Calculated properties

We ran r2SCAN meta-GGA on S on N's site next to interstitial F in wurtzite GaN in P63mc and found that its metastable (+/0) CTL above the VBM is -0.48 eV.
When Sn on In's site next to a vacancy of In in bixbyite In2O3 in Ia-3 is calculated with r2SCAN meta-GGA, the metastable (0/−) CTL above the VBM is 1.05 eV and the metastable (−/2−) CTL above the VBM is 1.00 eV.